Computed values

r²SCAN on r²SCAN+rVV10 geometries predicts that a surface Hf atom (bonded to 6 O, and to N of the adsorbate; 1.7 Å below the adsorbate-free surface's top heavy atom; one of 2 alike) beside the adsorbed product of the step O-Hf(NEtMe)3* → O-Hf(NEtMe)(NMeCHMe)* + HNEtMe (earlier: Hf(NEtMe)4 binds at O-H and loses NEtMe as HNEtMe) on hydroxylated (-111) surface of monoclinic HfO2 with 2.3 terminal and 2.3 bridging OH groups per nm² (adsorbate coverage of 0.76 per nm²) (remark: the product may have lower forms) has an initial-state Bader charge of Hf (no core hole) of 2.63 e and a highest minus lowest initial-state Hf 4f7/2 core-level shift (CLS) among like atoms of 0.23 eV.